Calculated properties

compound	system	functional	distance from the Fe atom to its nearest neighbour, O (charge -1) [Å]	displacement of the Fe atom from the lattice site (charge -1) [Å]	distance from the Fe atom to its nearest neighbour, O (charge -2) [Å]	displacement of the Fe atom from the lattice site (charge -2) [Å]
hafnon (HfSiO4)	Fe_Si center	HSE06 hybrid DFT	1.81	0.00	1.88	0.00